compound  space group  method  single-crystal elastic constant C11 [GPa]  single-crystal elastic constant C12 [GPa]  single-crystal elastic constant C13 [GPa]  single-crystal elastic constant C33 [GPa]  single-crystal elastic constant C44 [GPa]  single-crystal elastic constant C66 [GPa]
tetragonal YRh2GaGe  #107  DFT (r2SCAN)  217  112  92.3  222  63.5  95.4
Al11S16  P-4m2  DFT (r2SCAN)  146  37.2  68.8  111  55.6  22.2